Task: estimate the GLLB-SC result for a free-standing 2D crystal of Mo<sub>3</sub>S<sub>8</sub>W (uniaxial ε = +4.5% along the shortest lattice translation).
Answer: hole mass (harmonic mean over directions) 1.752 m_e